DFT results

When AgAu3TeSe (space group Cm) is calculated with r2SCAN+D3(BJ), the mean nearest-neighbour (NN) distance of silver for a coordination number of 6 is 2.823 angstrom and the mean nearest-neighbour (NN) distance of gold for a coordination number of 6 is 2.776 angstrom.
When B4NPAs2 (space group P-4m2) is calculated with PET-OMAD-S (machine-learned potential), the volume per atom is 11 Å3/atom.
We ran PBEsol+SOC on CoWMo6 (space group C2/m) (remark: not the ground state) and found that its magnetic moment per atom is 0.2 Bohr magnetons per atom.
When MgCd3Te4 (space group Amm2) is calculated with r2SCAN, the static relative permittivity is 10.
We ran PBEsol on AlB7N8 (space group P3m1) ((0001) plane strained biaxially by -0.5%) and found that its volume per atom is 6 Å3/atom.
We ran HSE06 on VAs4 (space group C2/c) and found that its enthalpy of formation is -0.2 eV per atom.
We ran PBEsol on WCo2 (space group Fd-3m) and found that its magnetic moment per atom is 0.1 Bohr magnetons per atom.
When Ga3Al2BAs6 (space group P3m1) (+0.8% biaxial strain in the (0001) plane) is calculated with r2SCAN, the strain energy is 1.484 meV atom⁻¹ and the mean in-plane stress σ∥ (positive = tensile) is 1.377 GPa.
When LaPtI (space group P-3m1) (+2.25% biaxial strain parallel to (0001), zero out-of-plane strain) is calculated with HSE06+D3, the lowest zone-center optical phonon frequency (negative if imaginary) is 38.26 cm⁻¹.
When CsKGe2F6 (space group Pm) is calculated with PBEsol, the shear sound speed (polycrystalline) is 1.295 km s⁻¹ and the θD from elastic constants is 158.6 K.
When ScHfN (space group P-6m2) is calculated with HISS+SOC, the volume per atom is 15 Å3/atom.
When Na3LuI6 (space group R3) is calculated with PBEsol, the hole conductivity effective mass (directional harmonic mean) is 0.719 m_0, the polycrystalline shear modulus in the Voigt-Reuss-Hill approximation is 5.84 GPa, the E_VRH is 15.53 GPa, the second-order elastic constant C11 is 21.82 GPa and the second-order elastic constant C12 is 11.35 GPa.